Computed values

r²SCAN run on tetragonal GaAsS4 (No. 82), keeping the InAsS4 lattice finished: bulk modulus = 15 GPa